At the one-shot HSE06 on r²SCAN+rVV10 orbitals and geometries level, an unsupported (111) nanosheet comprising 8 cationic layers of orthorhombic Pca21-HfO2 (polarization along c, fluorine substituted for oxygen 2:1 on both surfaces, 4 O replaced per surface per 45 Å² cell) (remark: not checked against measurements; includes the effect of the field from its faces' net charge) shows an excess energy per surface area (mean of both faces, relative to the crystal and free HF and H2O at 0 K) of -0.751 J/m², an energy relative to the bulk monoclinic (P21/c) phase and free HF and H2O at 0 K of -59.7 meV per cation and an energy change from the bare film (per O replaced by 2 F, taking up HF and giving off H2O, negative if favorable) of -1.545 eV. According to one-shot HSE06 on r²SCAN+rVV10 orbitals and geometries, a free-standing (111) film of 5 cation layers cut from polar orthorhombic (Pca21) Hf0.5Zr0.5O2 (polar axis c, Hf and Zr in alternate planes, at +3% biaxial strain, with 1 × (OH⁻ added on the positive face and H⁺ added on the negative face) per 48 Å² cell) (remark: not checked against measurements; includes the effect of the field from its faces' net charge) has an excess energy per surface area (mean of both faces, relative to the equally strained crystal and free H2O at 0 K) of 1.088 J/m², an energy relative to the bulk monoclinic (P21/c) phase without strain and free H2O at 0 K of 450.9 meV per cation and an energy change from the bare film (per pair of charges put on the faces, taking up H2O, negative if favorable) of -1.423 eV.